Calculated properties

Formula & Symmetry & Method & Average volume per atom [Å^3/atom] \\
\hline
ScHfZr6 & Amm2 & r²SCAN & 23.4 \\
RbGdZnTe3 & Cmcm, #63 & r²SCAN+rVV10 & 34.2 \\
Cu2TeBr & P4mm, #99 & r²SCAN+rVV10 & 22.9 \\
Pd2In & C2/m, #12 & r²SCAN & 16.5 \\
CsHI4 & P-1, #2 & r²SCAN+rVV10 & 42.5 \\
MgRh5In4 & P4/mmm & r²SCAN & 16.1 \\
K2NaVI6 & R-3 & r²SCAN+U+rVV10 & 37.9 \\
YAsSe & I4/mmm & r²SCAN & 22.3 \\